## Fe2 Si1 [P-3m1], magnetic moments reversed on every other (11-20) plane
PBEsol results
ρ: 7.436 g cm⁻³
average nearest-neighbor distance ⟨dNN⟩: 2.357 Å
measured: Fe2 Si1 (phase not stated): density 7 g/cm³